We ran RPBE on rhombohedral CuMgSe2 (R3m, no. 160) and found that its density of states within about 0.2 eV of the Fermi energy is 0.724 states/eV per atom and its mean magnitude of the group velocity on the Fermi surface is 3.006 10⁵ m/s.

We ran r2SCAN on orthorhombic Ti4Si3C (Fmmm, no. 69) and found that its density of states within about 0.2 eV of the Fermi energy is 0.450 states/eV per atom.

We ran PBEsol on hexagonal CoPd3 (P63/mmc, no. 194) and found that its density of states within about 0.2 eV of the Fermi energy is 1.394 states/eV per atom, its spin polarization P close to the Fermi level is -73.82 % and its max. atomic spin moment ms is 2.071 μB. In the lab, CoPd3 (phase not stated) shows an ordered moment of 1.92 μB (for Co, neutron diffraction).

When Si4Ge3 (C2/m) is calculated with LDA, the density of states within about 0.2 eV of the Fermi energy is 0.363 states/eV per atom.